Computed values

InSbCl6 (C2/m) by r²SCAN+D3(BJ) (remark: doubtful) → mean electron effective mass 0.49 m_e
InGaSb2 (P4/mmm), +3% uniaxial strain along [110], other dimensions held by PBEsol → density of states within about 0.2 eV of the Fermi level 0.592 states/eV per atom, mean Fermi velocity 8.534 10⁵ m/s, energy relative to the unstrained cell 7.666 meV/atom, uniaxial stress, positive in tension 2.969 GPa
ZnGa₂SSe₃ (P1) by TASK → mean electron effective mass 0.24 m_e
HgB2GeO6 (R-3), -0.75% biaxial strain in the (11-20) plane by HSE06 → computed smallest direct gap 4.118 eV
Fe2Pd7 (Fmmm), spins alternating (110) planes by r2SCAN → density of states within about 0.4 eV of the Fermi level 0.757 states/eV per atom, largest spin moment on one atom 3.503 μB
SnGe₄C (P3m1) by r2SCAN → density 5.521 g/cm³, mean distance to the nearest neighbour 2.270 Å, lattice constant a 3.884 Å, lattice constant c 9.697 Å, mean distance from the C site to its 4 nearest neighbours 2.225 Å
LaScGeN2O2 (P3m1) by PBEsol → mean electron effective mass 0.56 m_e
Sr₂ZrPdO₆ (P4/mmm), P4/mmm ordering, 67% unlike pairs by r2SCAN → density of states within about 0.4 eV of the Fermi level 0.363 states/eV per atom, energy relative to the Fm-3m order 45.07 meV/atom
VCd₃ (Pm3̄m), [110] axis strained uniaxially by -1.5% by r2SCAN (remark: not the ground state) → volume 19.7 Å³/atom
Sr2ZrSnO6 (P21/c) by PBEsol → volume 13.4 Å³/atom
MnFeCo3Pd3 (P4mm), on the lattice of MnFeCo3Ni3 by SCAN → computed band gap 0.00 eV
WGaCl6 (F-43m) by r2SCAN → density 3.446 g/cm³, mean distance to the nearest neighbour 2.460 Å, lattice constant a 9.650 Å, mean distance from the Ga site to its 12 nearest neighbours 3.413 Å
NiPt (Amm2), +0.5% uniaxial strain along [001] by PBEsol+DMFT → largest lasting moment of a d shell in the paramagnet 0.455 μB, largest instantaneous moment of a d shell 1.066 μB, mass enhancement of the quasiparticles 1.795
MnNi₂As (P4/mmm) by PBEsol+DMFT → largest lasting moment of a d shell in the paramagnet 3.254 μB, largest instantaneous moment of a d shell 3.467 μB
Lu4ZrAg5 (P4/mmm) by PBEsol (remark: without LO-TO splitting) → highest zone-center phonon frequency 150 cm-1
LiCu2SbSe4 (I-42m) by r2SCAN → formation energy -0.46 eV/atom
LaFe₄Al₈ (I4/mmm), spin-unpolarized by r2SCAN → volume 14.5 Å³/atom
PbSnO3 (R-3), on the lattice of CaSnO3 by AM05 → bulk modulus 66 GPa
Hf3FeIr2 (P4/mmm), -1.2% biaxial strain in the (001) plane by SOGGA → volume 16.2 Å³/atom
Ga4Al3P2As5 (R3m) by r2SCAN → mean electron effective mass 0.12 m_e
MgCd₅ZnTe₇ (R3m), [112̄0] axis strained uniaxially by -1% by r2SCAN → mean transverse strain 0.326 %
Cd₅BeS₅Te (P3m1) by WC → computed band gap 0.00 eV
ordered Hg₀.₅Cd₀.₅S₀.₇₅Se₀.₂₅ (Pmm2) by PBEsol → onset of strong absorption (10 per μm) 1.847 eV
MgCoIrSn (F-43m), +3% biaxial strain in the (110) plane by PBEsol → density of states within about 0.2 eV of the Fermi level 0.457 states/eV per atom, mean Fermi velocity 4.189 10⁵ m/s, spin polarisation near the Fermi level 37.14 %, largest spin moment on one atom 0.425 μB, magnetocrystalline anisotropy (positive for an easy axis) 0.002 meV/atom, magnetocrystalline anisotropy per volume (positive for an easy axis) 0.025 MJ/m³
Cs2TiI6 (Fm-3m) by PBEsol → lowest optical phonon at the zone centre (negative if imaginary) 21.66 cm⁻¹, birefringence (extraordinary less ordinary index) 0.000
CuInSTe (R3m) by PBEsol+SOC → density of states within about 0.2 eV of the Fermi level 0.266 states/eV per atom
CO2 (P42/mnm) by r2SCAN (remark: doubtful: it includes the strain energy of another functional's geometry) → formation energy -1.35 eV/atom
SrIn₂SnO₆ (R3̄) by r2SCAN → formation energy -2.13 eV/atom
C49 ZrSi₂, [100] axis strained uniaxially by +2.25% by MACE-MPA-0 (machine-learned potential) → energy relative to the unstrained cell 6.081 meV/atom, uniaxial stress, positive in tension 5.149 GPa
ZrTaNb (P3m1) by PBEsol → volume 18.9 Å³/atom
BaSr₂Hg₄ (Immm) by AM05 (remark: doubtful: it includes the strain energy of another functional's geometry) → formation energy -0.48 eV/atom
MnFe8Pd2Ni (Pmm2) by HSE06 (remark: doubtful: the cell isn't fully relaxed) → net magnetic moment 2.51 μB/atom